r2SCAN predicts that Zn2SSe (R-3m) has a density of 5.739 g/cm³, a mean distance to the nearest neighbour of 2.578 Å, a lattice constant a of 3.667 Å, a lattice constant c of 18.02 Å and a mean distance from the Zn site to its 6 nearest neighbours of 2.596 Å.

PBE gives Co1 Ir1 Ru1 (Imm2, no. 44) (-2.4% axial strain in the [001] direction) a longest distance from Co to its first shell of neighbours of 2.679 Å and a mean transverse strain of 0.592 %.

r2SCAN+D4 predicts that As1 B1 Ga1 N1 (P-6m2, no. 187) has a hole mass (harmonic mean over directions) of 0.112 m_e.

bond-order (force field) gives Cd2 Se1 Te1 (R3m, no. 160) (under biaxial strain of +2% in the (0001) plane) a volume of 31.4 Å³/atom.

PBE+D3 predicts that Cd2 S1 Se1 (R3m, no. 160) (under biaxial strain of +1.5% in the (0001) plane) has a mean electron effective mass of 0.08 m_e.

r2SCAN gives cesium antimonide (Cs3Sb) (Fm-3m, no. 225) (at p = 2 GPa) a hole mass (harmonic mean over directions) of 0.706 m_e.

rev-vdW-DF2 gives Al2 C1 Te1 (R3m, no. 160) (remark: without LO-TO splitting) a highest zone-center phonon frequency of 677 cm-1.

PBEsol predicts that Mg3 O4 Zn1 (Pm-3m, no. 221) (+1.2% axial strain in the [111] direction) has a volume of 9.5 Å³/atom.

PBE+D3(BJ) gives Nb2 Se3 Te1 (P3m1, no. 156) (under biaxial strain of -1% in the (0001) plane) a volume of 21.4 Å³/atom.

PET-MAD-S 1.6 (machine-learned potential) predicts that KZrPBr2 (P-6m2) has a lowest optical phonon at the zone centre (negative if imaginary) of 65.18 cm⁻¹.

LAK gives Ni2 Pd1 Pt1 (Cm, no. 8) (FM) a net magnetic moment of 0.62 μB/atom.

PBE predicts that In2GaNAs2 (P3m1) (at 6 GPa) has a volume of 21.4 Å³/atom.